Calculated properties

According to LAK on r2SCAN+rVV10 geometries, HfS2 (P-3m1) with As on 2.08% of the S sites (6.2×10²⁰ cm⁻³) (bulk layered crystal, periodic array of neutral dopants, at the undoped r2SCAN+rVV10 lattice, no spin-orbit coupling) (remark: not checked against measurements; the valence band edge is ill-defined) has a calculated mean energy of the lowest minority-spin As p level in the gap (above the valence band edge) of 0.070 eV, a calculated bottom of the lowest minority-spin As p level in the gap (above the valence band edge) of 0.00 eV, a calculated top of the lowest minority-spin As p level in the gap (above the valence band edge) of 0.15 eV, a filling of the lowest minority-spin As p level in the gap of 100 % and a share on As of the lowest minority-spin As p level in the gap of 29 %.